Simulation summary

compound  symmetry  system  theory  remark  result
rutile VO₂  -  ferromagnetic (110) sheets with alternating magnetization  DFT (PBE)  -  near-Fermi-level density of states (DOS, window half-width ≈ 0.4 eV) 0.718 states/eV per atom; largest atomic spin magnetic moment 0.860 μ_B; energy relative to the solution obtained from ferromagnetic initial spins 65.76 meV per V atom
LiTiWO₅ (lithium titanium tungsten oxide)  Amm2  uniaxially strained by -1.5% along [001]  DFT (PBE)  doubtful  near-Fermi-level density of states (DOS, window half-width ≈ 0.4 eV) 0.302 states/eV per atom
Hf₅GaSn₃ intermetallic  P6₃/mcm  -  DFT (PBEsol)  -  near-Fermi-level density of states (DOS, window half-width ≈ 0.4 eV) 0.553 states/eV per atom
Hf₂TiVO₈ (hafnium titanium vanadium oxide)  C2/m  under biaxial strain of -1.6% in the (001) plane  DFT (PBEsol)  doubtful  near-Fermi-level density of states (DOS, window half-width ≈ 0.4 eV) 0.274 states/eV per atom; DOS spin polarization near EF 96.79 %
Zr₂WMoS₈ (zirconium tungsten molybdenum sulfide)  Pm  under biaxial strain of +3% in the (001) plane, other dimensions fixed  PBE+D3(BJ)  -  near-Fermi-level density of states (DOS, window half-width ≈ 0.4 eV) 0.579 states/eV per atom; strain energy per atom 22.06 meV atom⁻¹; average in-plane stress (tensile positive) 6.013 GPa
Pd₉In₂Sn intermetallic  P-3m1  -  RPBE  doubtful  near-Fermi-level density of states (DOS, window half-width ≈ 0.4 eV) 0.577 states/eV per atom
Bi  Pmma  -  TPSS  doubtful: it relaxed to a cell whose proportions differ from the given one's by over 8%  near-Fermi-level density of states (DOS, window half-width ≈ 0.4 eV) 0.554 states/eV per atom
Sr₃Ru₂SnO₉ (strontium ruthenium tin oxide)  P4/mmm  under biaxial strain of +2% in the (110) plane  DFT (PBE)  -  near-Fermi-level density of states (DOS, window half-width ≈ 0.4 eV) 0.324 states/eV per atom; DOS spin polarization near EF -19.72 %; largest atomic spin magnetic moment 1.443 μ_B; strain energy per atom 8.535 meV atom⁻¹; average in-plane stress (tensile positive) 5.291 GPa